First-principles data

When NaAlPoTe (Ima2) is calculated with HSE06 (remark: doubtful: it includes the strain energy of another functional's geometry), the energy of mixing from NaAlPo2 and NaAlTe2 in the I4/mcm structure is 2.732 meV/atom.